First-principles data

crystal  space group  theory  result
KSr₇Ir₄Ta₄O₂₄  P4̄  r²SCAN  theoretical density 8.34 g/cm³; signed distance to the hull of all other phases (positive above) 10 meV per atom; atomization energy per atom 6.16 eV atom⁻¹; DOS at EF 0.27 per eV per atom
Sc3ZrC2  R-3m  r²SCAN  theoretical density 3.96 g/cm³; signed distance to the hull of all other phases (positive above) 37 meV per atom; atomization energy per atom 6.10 eV atom⁻¹; DOS at EF 0.67 per eV per atom
Li₅MnN₂  Pmmm  r²SCAN  theoretical density 2.19 g/cm³; signed distance to the hull of all other phases (positive above) 64 meV per atom; atomization energy per atom 3.03 eV atom⁻¹; DOS at EF 0.09 per eV per atom
PbCdI₄  I4₁/a  r2SCAN+rVV10  theoretical density 5.89 g/cm³; signed distance to the hull of all other phases (positive above) 59 meV per atom; atomization energy per atom 2.37 eV atom⁻¹